HSE predicts that NbZr2Al3N6 (P3m1) has a theoretical electronic band gap of 0.00 eV.

HSE06@PBE predicts that trigonal Al<sub>2</sub>InN<sub>3</sub> (No. 164) (-1% equibiaxial strain in (0001)) has a theoretical electronic band gap of 3.66 eV.

r²SCAN predicts that Sn3SiO8 (P2/m) (at 5 GPa) has a theoretical electronic band gap of 2.47 eV.

HSE06+D3(BJ) gives rhombohedral AgCuI<sub>2</sub> (No. 166) (remark: doubtful: the step to a band edge, which was taken from another method's bands, may not hold here) a theoretical electronic band gap of 1.33 eV.

MS2 gives Ca2AlVO6 (Fm-3m) (at 6 GPa) a theoretical electronic band gap of 1.54 eV.

revPBE gives cubic perovskite RbPbCl3 (Pm-3m) (at 1 GPa) a theoretical electronic band gap of 2.04 eV.

PBEsol0 gives monoclinic Sn<sub>4</sub>Cd<sub>2</sub>Se<sub>3</sub>Te<sub>3</sub> (No. 10) (P = 4 GPa) a theoretical electronic band gap of 0.00 eV.

HSE06@PBE gives hexagonal Ge<sub>3</sub>Si<sub>3</sub>N<sub>8</sub> (No. 174) a theoretical electronic band gap of 4.76 eV.

PBE+D3(BJ) predicts that KAsO3 (Fd-3m) (at 12 GPa) has a theoretical electronic band gap of 0.49 eV.

r²SCAN gives MgCdSn2O6 (R3) (+0.5% biaxial strain in the (0001) plane) a theoretical electronic band gap of 2.31 eV.

HSE06@PBE predicts that 2H-tungsten ditelluride has a theoretical electronic band gap of 1.16 eV. Experiment gives WTe2 (1T', 6-layer polytype) a band gap of 0.06 eV (quantum spin Hall monolayer on bilayer graphene/6H-SiC, ARPES).

GGA-PBEsol predicts that tetragonal GdPtBi (No. 131) has a theoretical electronic band gap of 0.00 eV.